DFT results

spin-polarised G₀W₀@r2SCAN (with PBEsol+U's spin-orbit coupling added) gives double perovskite Ba₂MnMoO₆ (start: r²SCAN) a QP gap Eg (G0W0/r2SCAN, with spin-orbit interaction) of 2.03 eV, a conduction band edge spin splitting (r2SCAN+G0W0 with SOC) of 0.00 eV and a position of the lowest empty d state relative to the CBM from r²SCAN-based G₀W₀ with spin-orbit coupling of 0.00 eV. spin-polarised G₀W₀@r2SCAN (with PBE+U's spin-orbit coupling added) predicts that Li2CrVO4 [P2/m] (start: r²SCAN) has a QP gap Eg (G0W0/r2SCAN, with spin-orbit interaction) of 1.32 eV, a conduction band edge spin splitting (r2SCAN+G0W0 with SOC) of 0.82 eV and a position of the lowest empty d state relative to the CBM from r²SCAN-based G₀W₀ with spin-orbit coupling of 0.00 eV. spin-polarised G₀W₀@r2SCAN (with PBEsol+U's spin-orbit coupling added) predicts that chromium niobate [Cmmm] (start: r²SCAN) has a QP gap Eg (G0W0/r2SCAN, with spin-orbit interaction) of 1.44 eV, a conduction band edge spin splitting (r2SCAN+G0W0 with SOC) of 0.00 eV and a position of the lowest empty d state relative to the CBM from r²SCAN-based G₀W₀ with spin-orbit coupling of 0.00 eV. spin-polarised G₀W₀@r2SCAN (with PBEsol+U's spin-orbit coupling added) predicts that inverse spinel nickel manganite [Imma] (start: r²SCAN) has a QP gap Eg (G0W0/r2SCAN, with spin-orbit interaction) of 1.07 eV, a conduction band edge spin splitting (r2SCAN+G0W0 with SOC) of 0.68 eV and a position of the lowest empty d state relative to the CBM from r²SCAN-based G₀W₀ with spin-orbit coupling of 0.00 eV.